First-principles data

Q: What does ωB97M-V//ωB97X-D3(BJ) give for gaseous Se(OMe) (name: methoxoselenium)?
A: The proportion of Se 4p character in the extra electron's orbital in the optimised anion structure is 85 %, the proportion of O 2p character in the extra electron's orbital in the optimised anion structure is 12 % and the root-mean-square radius of the excess electron's orbital at the optimized anion geometry is 1.6 Å.

Q: What does ωB97M-V//ωB97X-D3(BJ) give for gaseous Se(OH)(OEt) (name: ethoxo(hydroxo)selenium)?
A: The proportion of Se 4p character in the extra electron's orbital in the optimised anion structure is 73 %, the proportion of O 2p character in the extra electron's orbital in the optimised anion structure is 23 % and the root-mean-square radius of the excess electron's orbital at the optimized anion geometry is 1.7 Å.

Task: estimate the ωB97M-V//ωB97X-D3(BJ) result for gaseous SeHF (name: fluorohydridoselenium).
Answer: proportion of Se 4p character in the extra electron's orbital in the optimised anion structure 72 %, proportion of F 2p character in the extra electron's orbital in the optimised anion structure 23 % and root-mean-square radius of the excess electron's orbital at the optimized anion geometry 1.8 Å

Q: What does ωB97M-V//ωB97X-D3(BJ) give for gaseous SeH(SMe) (name: hydrido(methanethiolato)selenium)?
A: The proportion of Se 4p character in the extra electron's orbital in the optimised anion structure is 48 %, the proportion of S 3p character in the extra electron's orbital in the optimised anion structure is 46 % and the root-mean-square radius of the excess electron's orbital at the optimized anion geometry is 2.2 Å.

Q: What does ωB97M-V//ωB97X-D3(BJ) give for gaseous SeMe(SH) (name: methyl(sulfanyl)selenium)?
A: The proportion of Se 4p character in the extra electron's orbital in the optimised anion structure is 53 %, the proportion of S 3p character in the extra electron's orbital in the optimised anion structure is 41 % and the root-mean-square radius of the excess electron's orbital at the optimized anion geometry is 2.2 Å.

Q: What does ωB97M-V//ωB97X-D3(BJ) give for gaseous SeOF (name: fluorooxoselenium)?
A: The proportion of Se 4p character in the extra electron's orbital in the optimised anion structure is 54 %, the proportion of O 2p character in the extra electron's orbital in the optimised anion structure is 40 % and the root-mean-square radius of the excess electron's orbital at the optimized anion geometry is 1.6 Å.

Task: estimate the ωB97M-V//ωB97X-D3(BJ) result for gaseous SeF2 (name: selenium difluoride).
Answer: proportion of Se 4p character in the extra electron's orbital in the optimised anion structure 84 %, proportion of F 2p character in the extra electron's orbital in the optimised anion structure 15 % and root-mean-square radius of the excess electron's orbital at the optimized anion geometry 1.5 Å

Q: What does ωB97M-V//ωB97X-D3(BJ) give for gaseous SeH(NCO) (name: hydrido(isocyanato)selenium)?
A: The proportion of Se 4p character in the extra electron's orbital in the optimised anion structure is 41 %, the proportion of N 2p character in the extra electron's orbital in the optimised anion structure is 31 %, the proportion of O 2p character in the extra electron's orbital in the optimised anion structure is 16 %, the proportion of C 2p character in the extra electron's orbital in the optimised anion structure is 6 % and the root-mean-square radius of the excess electron's orbital at the optimized anion geometry is 2.1 Å.